First-principles data

crystal, symmetry, system, theory, remark, result
iron boride (Fe3B2), "P4/mbm, No. 127", (2 0 1) slab, r2SCAN, -, surface energy σ 2.51 J m⁻²
Fe2Ga(AsO4)3, "C2, No. 5", -, HSE06, -, net magnetic moment μ 0.00 μB per atom
LaSiC6, "P2/m, No. 10", -, r2SCAN+D4, -, volume per atom 12.2 Å³/atom
inverse spinel nickel aluminate, "Imma, No. 74", -, HSE06, -, calculated minimum direct band gap 5.08 eV
EuCu16Cd7Sn8Te24S8, "Cm, No. 8", -, r2SCAN+rVV10, -, volumetric mass density 5.87 g/cm³; energy above the convex hull of competing phases 56 meV per atom; cohesive energy per atom 3.30 eV/atom
Mg5Tc2N8, P1, -, r2SCAN, -, volume per atom 13.6 Å³/atom
CuGe, P213, (221) surface, r2SCAN, perhaps lowered by a distortion, surface energy σ 0.17 J m⁻²
ordered Mg0.5Cd0.5BeS2, "P222_1, No. 17", phosphorus on the sulfur site (P_S), "the study of a defect (r2SCAN, along one configuration coordinate)", -, defect electron-phonon coupling strength (Huang-Rhys S) 9.0; acceptor emission bandwidth at RT 0.38 eV
cesium scandium oxide (CsSc3O5), "P-6m2, No. 187", -, r2SCAN, -, net magnetic moment μ 0.00 μB per atom
Y3RhSn2, Pnma, -, r2SCAN, the magnetic order is undecided, net magnetic moment μ 0.05 μB per atom
plutonium technetium germanide (Pu4Tc7Ge6), "Im-3m, No. 229", -, PBEsol, -, heat of formation -0.27 eV/atom
PdPt2Ag12Au21, P-3m1, -, r2SCAN, -, bulk modulus K 143 GPa
Ca3Al2Ge3O12 garnet, -, neutral oxygen vacancy (V_O), r2SCAN, -, ΔM_tot per vacancy 0.00 μ_B
Bi12ZnO20, I23, -, r2SCAN+rVV10, -, volumetric mass density 9.57 g/cm³; energy above the convex hull of competing phases 52 meV per atom; cohesive energy per atom 3.99 eV/atom; density of states at the Fermi level 0.53 per eV per atom
La3CuO3Se2, "P4/nmm, No. 129", -, HSE06, -, calculated electronic band gap 2.73 eV
BaSc4Ru2Pb intermetallic, "Cmcm, No. 63", -, r2SCAN+rVV10, -, volumetric mass density 6.36 g/cm³; energy above the convex hull of competing phases 6 meV per atom; cohesive energy per atom 5.02 eV/atom; density of states at the Fermi level 0.46 per eV per atom